DFT results

1. BiN2F3 in P21/m: r2SCAN+rVV10 shifted to the HSE06 gap refractive index in the long-wavelength limit 1.59, ε_∞ 2.53, optical constant n at 589 nm 1.61, long-wavelength birefringence 0.132, 589 nm birefringence 0.139, Abbe number V_d 45
2. SmScSe3 in Cmcm: DFT (r2SCAN) (remark: 4f levels left out) calculated bandgap 0.47 eV
3. Ag2PdCl4 (silver palladium chloride) in Cmce: DFT (r2SCAN) m_h* (∥ a) 0.97 m₀, hole effective mass along c 1.3 m₀, hole eff. mass (b direction) 1.4 m₀
4. Ca2Ni9O13 in C2/m: hybrid DFT (HSE06) magnitude of the largest Ni magnetic moment within atomic spheres 1.68 μB, magnitude of the largest O magnetic moment within atomic spheres 0.15 μB
5. Na2Li2MoO4 (sodium lithium molybdenum oxide) in P-1: hybrid DFT (HSE06) magnitude of the largest Mo magnetic moment within atomic spheres 1.07 μB
6. Sc8P3NSe4 in R-3m: DFT (r2SCAN) mean imaginary dielectric constant ε₂ due to interband transitions at wavelengths of 800 to 2500 nm 7.7
7. ordered KHg0.5Zn0.5Br3 in R3: r2SCAN+rVV10 shifted to the HSE06 gap photon energy at which the direct absorption coefficient reaches 1 μm⁻¹ 3.24 eV, calculated absorption onset energy minus bandgap 0.01 eV, photon energy at which the direct absorption coefficient reaches 10 μm⁻¹ 3.67 eV, direct absorption coefficient at 589 nm 0.00 per μm, ideal PCE at 0.5 μm absorber thickness (direct transitions only) 2.6 %
8. NbAgZn2 intermetallic in P4/mmm: DFT (r2SCAN) CIELAB lightness 75, CIELAB a* (+ red, − green) 2, CIELAB b* (+ yellow, − blue) 3, metric chroma C*_ab 4